At the r²SCAN level, La3Ni2Ru [P4/mmm, No. 123] shows a closest La–Ni contact distance of 3.02 Å and a closest La–Ru contact distance of 3.06 Å.

At the r2SCAN+rVV10 level, RbTlPb2I6 [R3, No. 146] shows a closest Pb–I contact distance of 3.18 Å, a closest Tl–I contact distance of 3.52 Å and a closest Rb–I contact distance of 3.59 Å.

At the r2SCAN+rVV10 level, RbScSnTe3 [P21/m, No. 11] shows a closest Sn–Te contact distance of 2.82 Å, a closest Sc–Te contact distance of 2.89 Å and a closest Rb–Te contact distance of 3.60 Å.

At the r2SCAN+rVV10 level, SeS [Fddd, No. 70] shows a closest Se–S contact distance of 2.20 Å.